Computed values

We ran r2SCAN+SOC on Ru2RhNiAl4 (#25) (-1% uniaxial strain parallel to [100]) and found that its average volume per atom is 13 Å³ per atom.

When GaPSSe3 (P1) is calculated with r2SCAN meta-GGA, the lattice parameter a is 5.767 Å, the unit-cell parameter b is 5.861 Å, the lattice constant c is 6.112 Å, the density is 3.960 g/cm³ and the nearest-neighbor distance averaged over all atoms is 2.180 Å.

We ran TASK on indium phosphate (#141) and found that its computed E_g is 5.1 eV. Experimentally, InPO4 (orthorhombic, Cmcm) has a band gap of 4.5 eV.

We ran r2SCAN0 on K2PdO2 (#36) and found that its average volume per atom is 16 Å³ per atom.